C2/m β-Ga2O3 with 1.67% Ce substitution on the Ga sublattice (6.3×10²⁰ dopants/cm³) (periodic array of neutral dopants, site beside 6 O, at the undoped r2SCAN lattice) was studied in r²SCAN (remark: not checked against measurements; dopant states pin the Fermi level, so the carrier count is an estimate), where its difference in Fermi level depth in the conduction band (with SOC minus without, undoped host, rigid bands, equal electron count) equals 0.000 eV.
In2O3 (Ia-3) with Zr on 1.56% of the In sites (4.8×10²⁰ cm⁻³) (periodic array of neutral dopants, site beside 6 O, at the undoped r2SCAN lattice, site symmetry 2) was studied in r²SCAN (remark: not checked against measurements; another form is close in energy, and other methods may prefer it), where its difference in Fermi level depth in the conduction band (with SOC minus without, undoped host, rigid bands, equal electron count) equals -0.001 eV.
wz-CdSe (P6_3mc) with Cl substituting on 6.25% of the Se sites, 1.1×10²¹ cm⁻³ (periodic array of neutral dopants, at the undoped r2SCAN+rVV10 lattice) was studied in r²SCAN (remark: not checked against measurements), where its difference in Fermi level depth in the conduction band (with SOC minus without, undoped host, rigid bands, equal electron count) equals 0.001 eV.